Calculated properties

compound; method; threshold voltage (Vt) [V]; log10 gate leakage [A/cm²]; channel sheet charge density [10¹²/cm²]; effective work function (EWF) [eV]; interfacial work of separation [J/m2]
HfN on 2.1 nm HfO2 and 0.5 nm SiO2, oxygen plane with 2 C and 1 N; LDA; 0.175; -3.49; 9.24; 4.37; 9.15